Crystal, Symmetry, System, Functional, Remark, Result, expt.
trigonal Pt5 Se6 Te4, P3m1, at 1.5 gigapascals, r2SCAN+D3(BJ), -, density of states within about 0.4 eV of the Fermi level 0.300 states/eV per atom, -
monoclinic Cd1 Ge1 Mg1 Rh2, Cm, -, WC, -, density of states within about 0.4 eV of the Fermi level 0.428 states/eV per atom, -
monoclinic Co3 Fe6 Ge2 Si1, C2/m, -, HSE12s, -, density of states within about 0.4 eV of the Fermi level 0.292 states/eV per atom; spin polarisation near the Fermi level -15.59 %; largest spin moment on one atom 3.465 μB, -
monoclinic Ag4 Ge1 O6 Si1, Cm, -, SCAN+rVV10, -, density of states within about 0.4 eV of the Fermi level 0.249 states/eV per atom, -
hexagonal Mo3 Ta4, P6/mmm, -, rSCAN, -, density of states within about 0.4 eV of the Fermi level 0.780 states/eV per atom, -
cubic Al8 Ni1 Rh3, Pm-3m, -, DFT-LDA, -, density of states within about 0.4 eV of the Fermi level 0.445 states/eV per atom, -
hexagonal B1 Ca1 Mg2 N3, P63/mmc, -, vdW-DF-cx, -, density of states within about 0.4 eV of the Fermi level 0.188 states/eV per atom, -
Ca2IrRhN2, Pmmm, -, r2SCAN meta-GGA, -, density of states within about 0.4 eV of the Fermi level 0.387 states/eV per atom, -
rhombohedral B6 Nb2 W1, R-3m, -, optB88-vdW, -, density of states within about 0.4 eV of the Fermi level 0.400 states/eV per atom, -
orthorhombic Cu3 Rh6 Si2 Sn1, Immm, -, optPBE-vdW, -, density of states within about 0.4 eV of the Fermi level 0.503 states/eV per atom; energy of mixing from Rh2CuSi and Rh2CuSn in the Fm-3m structure 7.698 meV/atom, -
trigonal Al3 As1 In3 N5, P3m1, -, DFT-LDA, -, density of states within about 0.4 eV of the Fermi level 0.162 states/eV per atom, -
tetragonal Ge2 Ni1 Pd2 Ru1, P-4m2, -, vdW-DF3-opt1, -, density of states within about 0.4 eV of the Fermi level 0.822 states/eV per atom, -
La2Ag5PtAl4, Cmmm, -, rSCAN, -, density of states within about 0.4 eV of the Fermi level 0.531 states/eV per atom, -
Ta4Se3S5, P3m1, on the lattice of Pd4Se3S5, HSE06+D3(BJ), -, density of states within about 0.4 eV of the Fermi level 0.428 states/eV per atom, -
tetragonal Fe2 Pd1 Ti3, P4/mmm, -, HSE06 hybrid DFT, -, density of states within about 0.4 eV of the Fermi level 0.331 states/eV per atom, -
TaTi2Ni6Al3, Immm, -, DFT (PBEsol), -, density of states within about 0.4 eV of the Fermi level 0.742 states/eV per atom; shear modulus (Hill average) 57.80 GPa; Young's modulus (Hill average) 157.3 GPa; highest zone-centre vibration of the computed cell 332.9 cm⁻¹; energy of mixing from TiNi2Al and TaNi2Al in the Fm-3m structure 0.640 meV/atom; Poisson's ratio (Hill average) 0.361, -
monoclinic Ag1 Cd1 In2 Sr2, Cm, -, HSE06 hybrid DFT, -, density of states within about 0.4 eV of the Fermi level 0.344 states/eV per atom; highest zone-centre vibration of the computed cell 147.6 cm⁻¹, -
orthorhombic Ca1 Pt2 Sc1, Amm2, -, r2SCAN+SOC, -, density of states within about 0.4 eV of the Fermi level 0.493 states/eV per atom, -
trigonal S5 Se5 Sn2 Ti3, P3m1, at 6 gigapascals, DFT-LDA, -, density of states within about 0.4 eV of the Fermi level 0.286 states/eV per atom, -
orthorhombic La1 Sb2 Sc2 Y1, Imma, -, r2SCAN meta-GGA, -, density of states within about 0.4 eV of the Fermi level 0.891 states/eV per atom; highest zone-centre vibration of the computed cell 244.1 cm⁻¹; energy of mixing from YScSb and LaScSb in the P4/nmm structure 18.23 meV/atom, -
NiCu4, I4/m, -, r2SCAN meta-GGA, -, density of states within about 0.4 eV of the Fermi level 0.505 states/eV per atom; highest zone-centre vibration of the computed cell 268.0 cm⁻¹, -
Mn3Pt, R-3m, -, HSE06 hybrid DFT, -, density of states within about 0.4 eV of the Fermi level 0.321 states/eV per atom; spin polarisation near the Fermi level -23.29 %; largest spin moment on one atom 3.828 μB, "Mn3Pt (phase not stated): ordered moment = 3 μB (for Mn, triangular structure, neutron diffraction)"
orthorhombic Pr1 Pt2 Sc1 Zn1, F222, -, r2SCAN meta-GGA, -, density of states within about 0.4 eV of the Fermi level 1.009 states/eV per atom; spin polarisation near the Fermi level 42.44 %; largest spin moment on one atom 2.114 μB, -
monoclinic Ag2 S1 Se1, Cm, -, DFT-LDA, doubtful: it relaxed to a cell whose proportions differ from the given one's by over 8%, density of states within about 0.4 eV of the Fermi level 0.474 states/eV per atom; energy of mixing from AgSe and AgS in the C2/m structure 1.195 meV/atom, -